the HfZrO4 (101) (P-1) [baddeleyite (-101)]/ZnO (10-10) (P63mc) interface was studied in r2SCAN+rVV10 with HSE06 band edges, where its valence band offset E_v(HfZrO4) − E_v(ZnO) equals -0.21 eV and its conduction band offset E_c(HfZrO4) − E_c(ZnO) equals 2.63 eV.
the Sr4As2O (001) (I4/mmm)/RuSi (100) (P213) interface was studied in r2SCAN+rVV10 with HSE06 band edges, where its valence band offset E_v(Sr4As2O) − E_v(RuSi) equals -0.25 eV and its conduction band offset E_c(Sr4As2O) − E_c(RuSi) equals 0.80 eV.
Within r2SCAN+rVV10 with HSE06 band edges, the MgF2 (101) (P42/mnm)/La2Si2O7 (001) (P21/c) interface is found to have a valence band offset E_v(MgF2) − E_v(La2Si2O7) of -2.38 eV and a conduction band offset E_c(MgF2) − E_c(La2Si2O7) of 0.31 eV.
Within r2SCAN+rVV10 with dielectric-dependent hybrid r2SCAN band edges, the AlSb (100) (F-43m)/CdSe (100) (F-43m) interface, lattice match 3 is found to have a valence band offset E_v(AlSb) − E_v(CdSe) of 1.02 eV.